Simulation summary

Calculations on α-manganese arsenide (j: 1.2, double counting: fixed, bands: r2scan, kelvin: 600, wavelength: 5000) with r²SCAN+DMFT at 600 K with J = 1.2 eV, no U on the anions and a fixed double counting yield a band gap in the paramagnetic state (DMFT optics) of 0.0 eV, a DMFT-calculated reflectivity R at λ = 5000 nm of 82 %, a DMFT absorption coefficient at 5000 nm of 25.5 per μm, an optical spectral weight ratio SW_DMFT/SW_band (0.5 eV cutoff) of 78 %, a fraction of incident solar energy absorbed by the flat metal surface in DMFT of 41.3 % and a light transmittance τv (metal film, thickness 10 nm, DMFT) of 23 %. Experiment gives MnAs (P63/mmc) a band gap of 0 eV (metallic, no gap).
Calculations on tetragonal NbZrN2 (P4/mmm) (double counting: following, kelvin: 600, wavelength: 450) with r²SCAN+DMFT at 600 K with no U on the anions yield a band gap in the paramagnetic state (DMFT optics) of 0.0 eV, a DMFT-calculated reflectivity R at λ = 450 nm of 64 %, a DMFT absorption coefficient at 450 nm of 65.9 per μm, an optical spectral weight ratio SW_DMFT/SW_band (0.5 eV cutoff) of 93 %, a fraction of incident solar energy absorbed by the flat metal surface in DMFT of 17 % and a light transmittance τv (metal film, thickness 10 nm, DMFT) of 48 %.
With r²SCAN+DMFT at 600 K with a fixed double counting, we obtain for orthorhombic FeMnDy (Imma) (double counting: fixed, bands: r2scan, kelvin: 600, wavelength: 5000) (remark: 4f levels left out) a band gap in the paramagnetic state (DMFT optics) of 0.0 eV, a DMFT-calculated reflectivity R at λ = 5000 nm of 83 %, a DMFT absorption coefficient at 5000 nm of 26.8 per μm, an optical spectral weight ratio SW_DMFT/SW_band (0.5 eV cutoff) of 91 %, a solar-weighted absorptance of a smooth, flat surface from dynamical mean-field theory of 36.7 % and a light transmittance τv (metal film, thickness 10 nm, DMFT) of 22 %.
Calculations on Heusler Co2TiAl (Fm-3m) (u: 0.1, j: 0.0, double counting: fixed, kelvin: 600, wavelength: 365) with r²SCAN+DMFT at 600 K with U = 0.1 eV, J = 0 eV and a fixed double counting yield a band gap in the paramagnetic state (DMFT optics) of 0.0 eV.
Calculations on orthorhombic GaTi4N2 (Cmcm) (double counting: following, bands: r2scan, kelvin: 600, wavelength: 5000) with r²SCAN+DMFT at 600 K with no U on the anions yield a band gap in the paramagnetic state (DMFT optics) of 0.0 eV, a DMFT-calculated reflectivity R at λ = 5000 nm of 84 %, a DMFT absorption coefficient at 5000 nm of 27.4 per μm, an optical spectral weight ratio SW_DMFT/SW_band (0.5 eV cutoff) of 97 %, a solar-weighted absorptance of a smooth, flat surface from dynamical mean-field theory of 45.3 % and a light transmittance τv (metal film, thickness 10 nm, DMFT) of 29 %.
With r²SCAN+DMFT at 600 K with no U on the anions, we obtain for rhombohedral Ti3ScN4 (R-3m) (double counting: following, bands: r2scan, kelvin: 600, wavelength: 5000) a band gap in the paramagnetic state (DMFT optics) of 0.0 eV, a DMFT-calculated reflectivity R at λ = 5000 nm of 95 %, a DMFT absorption coefficient at 5000 nm of 54.6 per μm, an optical spectral weight ratio SW_DMFT/SW_band (0.5 eV cutoff) of 99 %, a solar-weighted absorptance of a smooth, flat surface from dynamical mean-field theory of 34.1 % and a light transmittance τv (metal film, thickness 10 nm, DMFT) of 75 %.
Calculations on hexagonal Fe3HoB2 (P6/mmm) (double counting: fixed, bands: r2scan, kelvin: 600, wavelength: 5000) with r²SCAN+DMFT at 600 K with a fixed double counting (remark: 4f levels left out) yield a band gap in the paramagnetic state (DMFT optics) of 0.0 eV, a DMFT-calculated reflectivity R at λ = 5000 nm of 86 %, a DMFT absorption coefficient at 5000 nm of 33.0 per μm, an optical spectral weight ratio SW_DMFT/SW_band (0.5 eV cutoff) of 93 %, a solar-weighted absorptance of a smooth, flat surface from dynamical mean-field theory of 42.8 % and a light transmittance τv (metal film, thickness 10 nm, DMFT) of 24 %.
Calculations on rhombohedral Ti2HfN2 (R-3m) (double counting: following, bands: r2scan, kelvin: 600, wavelength: 633) with r²SCAN+DMFT at 600 K with no U on the anions yield a band gap in the paramagnetic state (DMFT optics) of 0.0 eV, a DMFT-calculated reflectivity R at λ = 633 nm of 53 %, a DMFT absorption coefficient at 633 nm of 60.6 per μm, an optical spectral weight ratio SW_DMFT/SW_band (0.5 eV cutoff) of 98 %, a fraction of incident solar energy absorbed by the flat metal surface in DMFT of 43 % and a DMFT-calculated visible light transmission (VLT) through a 10 nm layer of 28.3 %.